Simulation summary

wurtzite AlN in P63mc, Ag on Al's site, charge -2, no free-carrier scattering, averaged over directions
functional: PBEsol (partly with r2SCAN force constants) + T-matrix and Boltzmann transport
remark: the same calculation in r2SCAN missed its lab check on dopants that give free carriers; the defect's scattering is probably a little low; from a small supercell, whose images affect the defect strongly
defect concentration giving ΔκL/κL,0 = −10% at room temperature: 2.6e+18 cm⁻³
defect concentration giving ΔκL/κL,0 = −50% at room temperature: 4.4e+19 cm⁻³

AsGa, iron incorporated on the gallium sublattice (Fe_Ga), uncharged, 5 unpaired e⁻
functional: HSE06 (partly with r2SCAN force constants) + T-matrix and Boltzmann transport
remark: the same calculation in r2SCAN missed its lab check; leaves out scattering by the defect's spin or reorientation; the change in the bonds probably reaches beyond the atoms calculated
defect concentration giving ΔκL/κL,0 = −10% at room temperature: 4.5e+19 cm⁻³
defect concentration giving ΔκL/κL,0 = −50% at room temperature: 6.2e+20 cm⁻³

diamond (C), substitutional vanadium atom, uncharged, spin magnetic moment 1 μB
functional: r2SCAN + T-matrix and Boltzmann transport
remark: this method missed its lab check; leaves out scattering by the defect's spin or reorientation; rough, as its electronic state depends on the k-points
defect concentration giving ΔκL/κL,0 = −10% at room temperature: 1.2e+18 cm⁻³
defect concentration giving ΔκL/κL,0 = −50% at room temperature: 1.7e+19 cm⁻³

β-CSi, lanthanum incorporated on the carbon sublattice (La_C), charge state +3, off-center La, free-carrier scattering neglected
functional: r2SCAN + T-matrix and Boltzmann transport
remark: this method missed its lab check on dopants that give free carriers; the defect's scattering is probably a little low; may not be converged in the phonon mesh
defect concentration giving ΔκL/κL,0 = −10% at room temperature: 1.4e+18 cm⁻³
defect concentration giving ΔκL/κL,0 = −50% at room temperature: 2.3e+19 cm⁻³